Task: estimate the ωB97X-D3(BJ) result for the transition state of the gas-phase oxidative addition Ru(C2H5)Cp(CO) + HF → RuH(C2H5)CpF(CO) (singlet path).
Answer: F-H distance (breaking bond) 1.35 angstrom, MBO(F–H) for the breaking bond 0.28, bond-forming Ru···F distance 2.13 angstrom, Mayer bond index for the forming Ru-F bond 0.45, bond-forming Ru···H distance 1.61 angstrom and Mayer bond index for the forming Ru-H bond 0.59

Task: estimate the ωB97X-D3(BJ) result for the transition state of the gas-phase oxidative addition Rh(acac) + HF → RhH(acac)F (singlet path; acac: acetylacetonate).
Answer: F-H distance (breaking bond) 1.32 angstrom, MBO(F–H) for the breaking bond 0.34, bond-forming Rh···F distance 2.05 angstrom, Mayer bond index for the forming Rh-F bond 0.42, bond-forming Rh···H distance 1.56 angstrom and Mayer bond index for the forming Rh-H bond 0.65